When trigonal TiNb3Sn2C2 (01-11) [P3m1] is calculated with r2SCAN, the surface energy σ is 1.73 J/m2.

When monoclinic Ni2PtSi4 (1 0 1) [C2/m] (nonmagnetic calculation) is calculated with r2SCAN, the surface energy σ is 1.60 J/m2.

When tetragonal Ag2ZnSiTe4 (1 0 0) [I-4] is calculated with r²SCAN+rVV10 (remark: perhaps lowered by a distortion), the surface energy σ is 0.47 J/m2.

When orthorhombic TaFeSi2 (1 0 0) [Immm] is calculated with r2SCAN, the surface energy σ is 2.32 J/m2.